transition-state theory on ωB97M-V//r2SCAN+rVV10 predicts that the reaction C2H3O2* + NH3 → AcOH + NH2* at a full inhibitor layer of acetic acid (bound by AcOH + OH* → C2H3O2* + H2O; 3.4 per nm²) on amorphous SiO2 with 4.1 OH/nm² (1.45 nm² supercell, gas pressure 10 Pa) (remark: r2SCAN+rVV10 missed its lab check on layers' densities and losses; one patch of a glass that a learned potential made; the slab has a lower form) has a −k_B d ln k_des/d(1/T) of the gaseous product at 250 °C of 0.52 eV and a log10 of the desorption rate constant of the gaseous product in s⁻¹ at 250 °C of 11.8.